compound & symmetry & system & theory & remark & result \\
\hline
aqueous cleavage of the Si-N bond of Si(NH2)2F-NHSiH3 (a cluster model of silicon nitride) by NH2OH (by its O) & - & 3 further explicit waters, etchant at 1 mol/L, associative path & ωB97M-V/SMD//B3LYP-D4 & this method missed its lab check & electronic energy of the sixth intermediate relative to the separated reactants (adduct) -72.1 kJ/mol; electronic energy of the seventh transition state relative to the separated reactants (H transfer) -64.2 kJ/mol; electronic energy of the seventh intermediate relative to the separated reactants (adduct) -80.8 kJ/mol; electronic energy of the eighth transition state relative to the separated reactants (Si-N breaks) -62.1 kJ/mol; electronic energy of the post-reaction complex with respect to the separated reactants -101.1 kJ mol⁻¹ \\
wurtzite-type ZnO(0001) capacitor with Nb-terminated NbN(111) electrodes at zero bias & - & 8 cation planes thick, rock-salt NbN strained to fit the film, single domain & RPBE on r2SCAN+rVV10 geometries & not checked against measurements; an interface reacted; carriers spilled into the film in r2SCAN+rVV10, so barriers and fields reflect a pinned band edge, not the interface & out-of-plane electric field in the film (negative when opposite to the polarization) 4.6 MV/cm \\
Cl solute at the Rh Σ5(210)[001] STGB (fcc) & - & substituting for Rh, 3.1 solute atoms per nm² & DFT (r2SCAN) & - & shortest Cl–Rh interatomic distance 2.28 Å; net Bader charge of the Cl solute atom -0.41 e; expansion normal to the boundary relative to the clean boundary 0.05 Å \\
Y atom inserted into amorphous Ti₄₂C₁₇N₄₁ & - & relaxed from the largest voids, mean over sites & DFT (r2SCAN) & a learned potential made the glass & Bader charge of Y at the transition state of the easiest hop 1.95 e; volume of the Bader basin of Y at the easiest hop's saddle 13.7 Å³; magnetic moment of Y at the saddle point of the lowest-barrier hop 0.0 μ_B; closest-atom distance from Y at the transition state of the lowest-barrier diffusion hop 2.18 Å \\
γ-indium(II) selenide & - & Se-site Cl, on the 3a site with 3 In neighbours at a mean 2.65 Å, with the pure elements as reservoirs & r2SCAN+rVV10 with HSE06 band edges & not checked against measurements & formation energy for E_F in the middle of the band gap -0.13 eV; stable charge state q at midgap E_F 1 e \\
an extra Cd atom in amorphous SiO2 & - & charge +1, Fermi level at mid-gap, mean over cells' lowest sites & HSE06 on r2SCAN geometries & not checked against measurements; a learned potential made the glass & insertion energy relative to an isolated Cd atom 0.72 eV \\
Zr–O bond cleavage in Zr(OH)₂F-OZr(OH)₃ (a cluster model of ZrO₂) by H₂O₂ in aqueous solution with the reagent's O–O bond left intact & - & 3 further explicit waters, etchant at 1 mol/L, a path on which the metal first binds the new group & ωB97M-V/SMD//B3LYP-D4 & this method missed its lab check; the change with temperature is unreliable; a lower path may exist; the metal has fewer neighbors than in many solids, so may react far more easily than its film; the metal may hold too few waters; ωB97M-V's barriers on metals are below measured ones; forms with a further bridge, which can be much lower, were left out & effective activation Gibbs energy at 80 °C (maximum rise above the lowest preceding minimum, reactants and off-path minima included) 97.8 kJ mol⁻¹; common logarithm of the transition-state theory (TST) rate per bond per second in 1 molar etchant at 80 °C -1.6 \\
amorphous SiO₂ with a surface Si-CH₃ density of 4.1 nm⁻² & - & etch step (*O)3Si(CH3) + H2O(g) → (*O)3Si(OH) + CH4(g) (H2O replacing CH3), at the Si that starts bonded to O at 1.61, O at 1.64, O at 1.66 and C at 1.84 Å, whose 1.84 Å bond breaks, 1.45 nm² cell & transition-state theory on HSE06-D3(BJ)//r2SCAN+rVV10 with a ωB97M-V cluster correction & r2SCAN+rVV10 missed its lab check on barriers; may include the release of crowding strain; one patch of a glass that a learned potential made; one site of one small amorphous model & log10 of the forward rate per vacant site (s⁻¹) from the gas at a reactant partial pressure of 1 Torr and 25 °C -30.2; log10 of the forward rate per vacant site (s⁻¹) from the gas at a reactant partial pressure of 1 Torr and 250 °C -16.4; log10 of the forward rate per vacant site (s⁻¹) from the gas at a reactant partial pressure of 1 Torr and 600 °C -8.9; log10 of the rate constant in s⁻¹ for passage from the adsorbed state through the TS at 25 °C -26.3; log10 of the rate constant in s⁻¹ for passage from the adsorbed state through the TS at 250 °C -10.3; log10 of the rate constant in s⁻¹ for passage from the adsorbed state through the TS at 600 °C -1.8 \\
amorphous indium zinc oxide with an atomic In:Zn ratio of 1:3 & - & Zn atom (neighbours O at 1.97, 1.99 and 2.03 Å; H at 1.59 Å; nearest metal Zn at 2.75 Å; 1.59 Å from the defect) at an O vacancy holding one H (charge -1; as H on metal; the missing O was bonded to 1 In and 3 Zn; nearest metals Zn at 1.5 Å, Zn at 1.7 Å, Zn at 1.8 Å, Zn at 2.6 Å and Zn at 2.9 Å) & HSE06 on r2SCAN geometries & such values missed their lab check; a learned potential made the glass; metals trap two of the electrons, and in HSE06 such forms are almost never as stable as charge +1 & nuclear quadrupole coupling constant C_Q of ⁶⁷Zn -24.2 MHz; quadrupolar asymmetry 0.15 \\
rutile SnO2 & P42/mnm & Fe on Sn's site, charge -1, spin 5/2, about D2h symmetry, nucleus: Sn with 6 O at 2.03 to 2.08 Å, 3.69 Å from the atom with the most spin, mean of 8 alike & hybrid DFT (HSE06) & the isotropic part lacks core polarization & principal ¹¹⁹Sn hyperfine coupling constant of smallest magnitude -9.83 MHz; principal ¹¹⁹Sn hyperfine coupling constant of intermediate magnitude -10.3 MHz; principal ¹¹⁹Sn hyperfine coupling constant of largest magnitude -13.7 MHz \\
aqueous cleavage of the Si-H bond of SiH(SiH3)2-H (a cluster model of silicon) by HF2⁻ with NH4⁺ & - & 3 further explicit waters, etchant at 1 mol/L, its parts already together, associative path & ωB97M-V/SMD//B3LYP-D4 & this method missed its lab check & ΔE‡_elec(gas) contribution to ΔG‡ (25 °C) 85.8 kJ mol⁻¹; continuum solvation correction ΔΔG_solv to the free-energy barrier at 25 °C -54.4 kJ mol⁻¹; ΔZPE term of the free-energy barrier ΔG‡ at 25 °C 1.7 kJ mol⁻¹; thermal enthalpy contribution to the Gibbs free energy of activation at 25 °C 0.7 kJ mol⁻¹; entropic contribution (−TΔS‡) to the Gibbs free energy of activation at 25 °C 49.5 kJ mol⁻¹ \\
clean W(110) & - & reaction Hf(OiPr)4 → Hf(OiPr)3* + OiPr* (Hf(OiPr)4 = tetraisopropoxohafnium) at a full inhibitor layer of aniline (bound by aniline → C6H6N* + ½ H2; 2.0 per nm²), less one molecule per cell,, 1.48 nm² cell, gas at 10 Pa & transition-state theory on rev-vdW-DF2//r2SCAN+rVV10 & not checked against measurements; an unconfirmed saddle; with estimated vibrations & Arrhenius activation energy for reaction from the adsorbed state (250 °C) 0.69 eV; lg(k/s⁻¹) for the reaction starting from the adsorbed state, 250 °C 6.5; log10 of the rate constant of the reverse reaction in s⁻¹ at 250 °C 12.1; log10 of the site-normalized forward reaction rate in s⁻¹ at 250 °C, treating the reaction as irreversible 4.1 \\